cristobalite-like GeSe2 in I-42d, interstitial Pt / DD-RSH-CAM (remark: a lower state may be missing; a further charge may be stable; this method missed its lab check) / maximum stable charge state 2 e
oxygen-vacancy–nitrogen complex near the interface of an amorphous La₂O₃ film on amorphous SiO₂, in the amorphous La₂O₃, 1.8 Å away from interface 1 / r2SCAN (remark: one site in one model; includes a wider rearrangement of the stack; the same calculation in HSE06 missed its lab check) / thermodynamic charge-state transition energy (+1/-1) measured from the valence band top of amorphous La₂O₃ 1.83 eV
interstitially segregated O at the Σ3 (111)[1-10] STGB in bcc Mo, GB coverage of one O atom per 0.17 nm², uniaxial strain along the GB normal at 0 K with no lateral strain, 30-site bicrystal supercell, shortest dimension 4.5 Å, 14 Å between GBs, zero strain at the solute-free bicrystal length, positive in tension / RPBE (remark: not fully relaxed) / normal stress at 15% strain 10.7 GPa / normal stress at 18% strain 11.4 GPa
amorphous In-Ga-O with In:Ga = 2:1, O atom (bonded to 1 In and 2 Ga; 3.14 Å from the defect) at an O vacancy (charge 0; the missing O was bonded to 2 In and 2 Ga; nearest metals In at 1.7 Å, Ga at 1.7 Å, In at 2.1 Å, Ga at 2.9 Å and Ga at 3.6 Å) / HSE06 on r2SCAN geometries (remark: such values missed their lab check; a learned potential made the glass; includes a lasting rearrangement of the glass; the sign means little, as η is near 1) / ¹⁷O quadrupolar coupling constant C_Q 4.80 MHz
clean alpha-Al₂O₃ (0001), reaction WF5* → WF4* + F* (further dissociation; following WF6 → WF5* + F*; the grafted W is bonded to three O of the surface), surface supercell of 1.37 nm² / transition-state theory on ωB97M-V//r2SCAN+rVV10 (remark: not checked against measurements; a lower path may exist; the starting surface has a lower form) / log10(k/s⁻¹) at 100 °C 11.8 / log10(k/s⁻¹) at 200 °C 12.0
monocation [Ba(H₂PO₄)(H₂O)₈]⁺ in water solution, capped square antiprismatic, singlet, ligand bound by 1 phosphoryl O, protonated at phosphoryl O ×2; ligand, in any protonation state: phosphate / ωB97M-V/SMD//B3LYP-D4 with no outer waters / partial charge on Ba from IAO population analysis 1.82 e / H₂PO₄ ligand group charge from intrinsic atomic orbital analysis -0.85 e / average intrinsic atomic orbital (IAO) charge per coordinated water molecule 0.00 e / maximum hydrogen IAO charge 0.433 e
alpha-NbO₂ in No. 88, N in an interstitial position, best-case growth conditions for incorporation, μ_N = -1.32 eV with the elemental standard state as zero / r2SCAN with HSE06 band edges (remark: a lower state may be missing; not converged with the cell's size; not checked against measurements) / formation energy in the +1 charge state with the Fermi level at the valence band maximum 1.93 eV / formation energy in the -1 charge state with the Fermi level at the valence band maximum 4.00 eV
a Ga dangling bond (backed by three N) near the interface of SiO2 on the polar faces of GaN, 0.7 Å into the GaN from interface 1, the Ga face, (0001), of GaN against SiO2, total charge 0, reaction: among the atoms of Ga-F + H2O, a step that breaks Ga-O, Ga-F and O-H and forms Ga-O, Ga-O and F-H / r2SCAN+rVV10 (remark: one path at one site in one model; an end point may not be fully relaxed; may include a change elsewhere in the stack; the path dips below its end; not checked against measurements) / final-state energy relative to the isolated neutral passivated site and gas-phase H₂O -0.45 eV
Cl on O's site in amorphous Ga2O3, mean over sites / HSE06 (remark: a learned potential made the glass; not checked against measurements) / reaction energy Er for occupying the vacant O site from ½Cl₂ (charge state going from 0 to +1, electron chemical potential at the CBM, negative if downhill) -0.35 eV
clean Si(100)-p(2×2) asymmetric-dimer surface after addition of 13.5 F/nm², one impact of a neutral 5 eV H atom, θi = 0°, aimed at a spot 0.1 Å from the highest-lying Si atom, trajectory line 1.30 Å from F lying 0.8 Å above the top and 1.50 Å from F lying 0.6 Å above the top, T = 0 K, depth counted down from the host's highest atom, negative above it / r2SCAN molecular dynamics (remark: one trajectory, not a mean) / substrate kinetic energy Ek at 64.5 fs 0.23 eV
hydroxylated α-cristobalite SiO₂(101) (single silanols, 4.9 OH/nm²), band of the O-H stretch of weakly hydrogen-bonded OH bonded to Si (the highest in wavenumber of 3 such; one mode per cell) at the reacting site after the step O-H* + HfCp2Cl2 → O-Hf(C5H5)2Cl* + HCl, simulation cell of 1.6 nm² / rev-vdW-DF2 (remark: the product may have lower forms) / avg. bond length (stretching bonds) 0.973 Å
(10-10)-oriented LaCl₃ surface, reaction La(acnac)* + Cl* + Hacnac(g) → La(acnac)2* + HCl(g) (acnac = 4-iminopent-2-en-2-olate) at a top La atom (originally bonded to 8 Cl), cell area 1.96 nm² / r2SCAN+rVV10 (remark: not checked against measurements) / ΔE of ligand uptake 0.04 eV
iridium adatom on palladium (111) / PBEsol / adatom–Pd bond length (shortest) at the most stable site 2.43 Å / vertical distance above the outermost atom of the clean surface, at the minimum-energy site 1.74 Å / Bader charge q in the most favorable site 0.01 e / size of the adatom's Hirshfeld spin moment at its lowest-energy binding site 1.38 Bohr magnetons / E_hcp − E_fcc 0.031 eV
a-SiBCN containing 8 at.% H (Si₂₈B₂₄N₅₄C₈H₁₀ cell), reaction Si-C + CH3OH → Si-OCH3 + H-C of one molecule with one Si-C bond, at one 1.77 Å bond picked for a low product, with the attacked Si bonded to 2 N and 1 C, and the leaving C to 1 B and 2 Si at angles of 110° and 117° to the bond / PBE0-D3(BJ) on r2SCAN+rVV10 geometries (remark: the glass is a bond-switching model; this glass's gap and easiest reactions may be those of defects; the molecule splits at another bond first; the attacked bond doesn't fully break) / calculated supercell band gap at Γ in the product state 3.90 eV
hexagonal BN, P in an interstitial position / r2SCAN+rVV10 with HSE06 band edges (remark: a lower state may be missing; a further charge may be stable) / minimum stable charge q_min -3 e
zinc-blende ZnSe, H–Al defect pair (Hᵢ–Al_Zn), charge state 0, C_3v symmetry / RPBE at r2SCAN's lattice / Al-H bond distance at the defect in the 64-site cell with one k-point 1.630 Å